{"formula": "slab model of the orthorhombic Pca21 ZrO₂ (101) surface (free-standing, 8 cation layers)", "case": "polar c axis, -3% in-plane biaxial strain, 1 OH⁻ on the P+ face and 1 H⁺ on the P− face per 35 Å²", "xc": "PBEsol on r2SCAN+rVV10 geometries", "remark": "not checked against measurements", "surface energy γ (mean of both faces, relative to the equally strained crystal and free H2O at 0 K) [J m-2]": 1.03, "energy relative to the bulk monoclinic (P21/c) phase without strain and free H2O at 0 K [meV per cation]": 393.7, "bulk energy difference ΔE (equally strained parent crystal minus unstrained monoclinic P21/c) [meV per cation]": 113.3}